ScAl5N6 (R3), N-site C (site 4 of 4), site fraction 1/12 by r2SCAN (remark: doubtful: it includes the strain energy of another functional's geometry) -> ΔE_sub 4.51 eV
Na2LiSbO4 (P-6m2), Mg substituting for Li, under -1% of biaxial strain in the (0001) plane (on the ordered crystal's own axes), 1 in 4 by PBEsol -> ΔE_sub -2.13 eV
AlGaO3 (P-1), Al-site In, site fraction 1/6 by PBEsol (remark: doubtful) -> ΔE_sub 4.43 eV
rutile GeO2 (P42/mnm), Ge-site Sb, site fraction 1/8 by r2SCAN+rVV10 (remark: doubtful: it includes the strain energy of another functional's geometry) -> ΔE_sub 2.67 eV
YNi2B2C (I4/mmm), Y-site Ti, site fraction 1/5 by PBEsol -> ΔE_sub 1.42 eV
ScTiN2 (Pmmn), Ti-site Zr, site fraction 1/8 by TPSS (remark: doubtful: it includes the strain energy of another functional's geometry) -> ΔE_sub -0.06 eV
Hf3CN2 (P-3m1), N-site B, site fraction 1/8 by PBEsol -> ΔE_sub 2.64 eV
wurtzite MgO (P63mc), Mg-site Al, site fraction 1/18 by LDA (remark: doubtful: it includes the strain energy of another functional's geometry) -> ΔE_sub 0.08 eV